Calculated properties

| Formula | Symmetry | Functional | Elastic constant C44 [GPa] | Poisson's ratio (Hill average) | Vickers hardness (empirical estimate) [GPa] | Longitudinal speed of sound in a polycrystal [km/s] | Transverse speed of sound in a polycrystal [km/s] | Elastic Debye temperature [K] |
|---|---|---|---|---|---|---|---|---|
| In7P2As5 | R3m | PET-OMAD-S (machine-learned potential) | 22.74 | 0.293 | 4.015 | 4.115 | 2.226 | 245.3 |